DFT results

Calculations on ZnPtIrLa₂ [P4/nmm] with r²SCAN yield a resistivity times mean free path along worst axis of 54.7 ×10⁻¹⁶ Ω m².